Compound & System & Functional & Remark & Result \\
\hline
interstitial H near the interface of SiO2 on Si0.75Ge0.25(001) strained to Si & 1.9 Å into the amorphous SiO2 from interface 2, bonded to 1 O at charge +1, bonded to 1 Si at charge -1 & DFT-HSE06 & one site in one model; a lower state of another sort isn't counted; its depth differs with its charge; this method missed its lab check; includes rebonding & 1D configuration coordinate offset ΔQ, charge states +1/-1 6.7 amu^½ Å \\
a-InGaZnO$_4$ at a low density of 4.75 g/cm³ & In atom (with a share of the trapped electrons; neighbours O at 2.13, 2.16, 2.16 and 2.20 Å; nearest metal In at 2.84 Å; 1.89 Å from the defect) at an O vacancy holding one H (charge -1; as H on metal; the missing O was bonded to 3 In; nearest metals In at 1.6 Å, In at 1.9 Å, In at 2.1 Å, Zn at 3.0 Å and Zn at 3.3 Å) & HSE06 ΔSCF on r2SCAN geometries & not checked against measurements; a learned potential made the glass; it may ionize in a larger cell; metals trap two of the electrons, and in HSE06 such forms are almost never as stable as charge +1; without the cell's charged background, about 0.2 eV higher per unit of positive charge & In 3d chemical shift in binding energy, referenced to the average of all In sites in the defect-free film -0.93 eV \\
Zn(C$_2$H$_5$)* + H* → Zn* + C$_2$H$_6$* on the Co(0001) surface & - & r2SCAN+rVV10//rev-vdW-DF2 & the same calculation in rev-vdW-DF2 missed its lab check & reaction barrier referenced to the separately adsorbed reactants 1.62 eV \\
TeH(SH) → TeH + SH (gas phase) & - & CCSD(T)//ωB97X-D3(BJ) & not checked against measurements & bond dissociation energy D_0 2.07 eV \\